RbTh2Sb3 in No. 164 by r²SCAN+rVV10 => net magnetic moment 0.00 μB/atom
Li9Cu7Te8 in No. 216 by r²SCAN+rVV10 => net magnetic moment 0.00 μB/atom